Calculated properties

At the HSE level, a BiCa(110) slab in P4/mmm (13.1 Å film) shows a near-Fermi-level density of states (DOS, window half-width ≈ 0.2 eV) of 0.378 states/eV per atom.